{"formula": "zinc-blende InSb", "case": "Pt on the In site", "xc": "HSE06 hybrid DFT", "Pt–Sb nearest-neighbour bond length for charge +1 [Å]": 2.58, "distance of the Pt atom from the lattice site, charge +1 [Å]": 0.14, "Pt–Sb nearest-neighbour bond length for charge 0 [Å]": 2.59, "distance of the Pt atom from the lattice site, charge 0 [Å]": 0.08}